First-principles data

[DFT-HSE06] AcAg2BSeS3 [P1] (remark: doubtful): energy of mixing from AcAg2BS4 and AcAg2BSe4 in the I222 structure = 3.781 meV/atom